{"formula": "SrCuBi intermetallic", "sg": "R3m, rhombohedral", "case": "(11-20) facet, slab thickness = 4.6 Å", "xc": "GGA-PBEsol", "D(E) averaged from about 0.2 eV below to about 0.2 eV above EF [states/eV per atom]": 0.103}